Calculated properties

GaCoRuHf (F4̄3m); r²SCAN; formation energy per atom: -0.55 eV atom⁻¹
CuNaC₂ (P4/mmm), -2% biaxial strain parallel to (110); r²SCAN (remark: doubtful); static relative permittivity: 6.7
CuRuNbHf (Pmmm); PBEsol; B0: 196 GPa
MgCaBa (I4mm); r²SCAN; electronic DOS in a window of about ±0.2 eV centered on the Fermi energy: 1.045 states/eV per atom; average vF: 3.404 10⁵ m/s; Drude plasma energy ħω_p averaged over directions: 3.138 eV; ab-plane unscreened plasma frequency: 3.170 eV; bare c-axis plasma frequency ωp,c: 3.074 eV; bulk resistivity × MFP, directional mean: 21.75 10⁻¹⁶ Ω m²